| compound | space group | case | functional | remark | result |
|---|---|---|---|---|---|
| monoclinic La4N2Se3 | C2/c, monoclinic | p-type carriers | r2SCAN with spin–orbit coupling | - | Seebeck coefficient at 600 K (doping 1e+18 per cm³) 749 μV/K; Seebeck coefficient at 600 K (doping 1e+19 per cm³) 551 μV/K; Seebeck coefficient at 600 K (doping 1e+20 per cm³) 353 μV/K; Seebeck coefficient at 600 K (doping 1e+21 per cm³) 160 μV/K |
| monoclinic La2CuS4 | P2_1/c, monoclinic | - | r2SCAN with spin–orbit coupling | - | undoped conductivity over relaxation time (900 K) 0.00011 ×10¹⁸ per Ω m s |
| Al2Te3 | Cc | - | r2SCAN and r2SCAN+rVV10 | - | static dielectric constant 9.7 |
| tetragonal BaLaCrO4 | I4mm, tetragonal | - | r2SCAN+U | - | rms displacement along one axis at 298 K (Ba) 0.068 Å; rms displacement along one axis at 298 K (La) 0.075 Å; rms displacement along one axis at 298 K (Cr) 0.057 Å; rms displacement along one axis at 298 K (O) 0.092 Å |
| monoclinic Mo2OF8 | C2/m, monoclinic | - | r2SCAN+U+rVV10 | - | percent change of axes for 1 percent of volume (a) 0.68; percent change of axes for 1 percent of volume (b) 0.35; percent change of axes for 1 percent of volume (c) -0.04 |
| CsBiNb2O7 | Pmc21 | at 300 K | r2SCAN | - | lattice thermal conductivity (a) 1.0 W/(m K); lattice thermal conductivity (b) 2.3 W/(m K); lattice thermal conductivity (c) 2.3 W/(m K) |
| rhombohedral CoSn(BO3)2 | R-3, rhombohedral | - | r2SCAN+U | - | mean phonon frequency (Co) 203 cm-1; mean phonon frequency (Sn) 208 cm-1; mean phonon frequency (B) 903 cm-1; mean phonon frequency (O) 532 cm-1 |
| hexagonal DyCuGe | P6_3mc, hexagonal | p-type carriers | r2SCAN with spin–orbit coupling | The undoped crystal's own electrons and holes change the coefficient by 10 μV/K or more up to 10²¹ per cm³ at 300 K, up to 10²¹ at 600 K and up to 10²¹ at 900 K, and the second set's often at heavier doping and lower temperature too. Those values, of which some even have their sign reversed, hang on the overlap, and on giving electrons and holes the same relaxation time. r2SCAN can close a real gap. In the DFT code and without spin-orbit coupling, HSE06 gives these bands no gap | Seebeck coefficient at 600 K (doping 1e+18 per cm³) -27 μV/K; Seebeck coefficient at 600 K (doping 1e+19 per cm³) -27 μV/K; Seebeck coefficient at 600 K (doping 1e+20 per cm³) -26 μV/K; Seebeck coefficient at 600 K (doping 1e+21 per cm³) 8 μV/K |
| tetragonal CdIn2GeAs4 | I-42m, tetragonal | at 600 K | r2SCAN+rVV10 | - | lattice thermal conductivity 4.2 W/(m K); isotopically pure lattice thermal conductivity 4.2 W/(m K); lattice thermal conductivity in 100 nm grains 2.1 W/(m K); lattice thermal diffusivity 2.7 mm²/s; isochoric heat capacity 1.54 MJ/(m³ K); heat capacity weighted anharmonic linewidth percent of frequency 2.7 |
| monoclinic CdSbP | C2, monoclinic | conduction-band electrons | r2SCAN with spin–orbit coupling | The undoped crystal's own electrons and holes change the coefficient by 10 μV/K or more up to 10¹⁸ per cm³ at 600 K and up to 10¹⁹ at 900 K, and the second set's often at heavier doping and lower temperature too. Those values hang on the gap, and on giving electrons and holes the same relaxation time. r2SCAN usually makes a gap too narrow. HSE06 gives these bands a gap of 0.69 eV | Seebeck coefficient at 300 K (doping 1e+18 per cm³) -356 μV/K; Seebeck coefficient at 300 K (doping 1e+19 per cm³) -171 μV/K; Seebeck coefficient at 300 K (doping 1e+20 per cm³) -63 μV/K |
| tetragonal SrLaCoO4 | I4mm, tetragonal | at 300 K | r2SCAN+U | - | cubic forces at classical thermal displacements percent of harmonic 14; four phonon percent of heat carrying phonons scattering 6; tunnelling percent of conductivity 4 |
| monoclinic CaLa2B10O19 | C2, monoclinic | - | r2SCAN | - | elastic constant (C44) 24.2 GPa; elastic constant (C55) 59.8 GPa; elastic constant (C66) 79.9 GPa; elastic constant (C15) 17.1 GPa; elastic constant (C25) 14.8 GPa; elastic constant (C35) 29.7 GPa |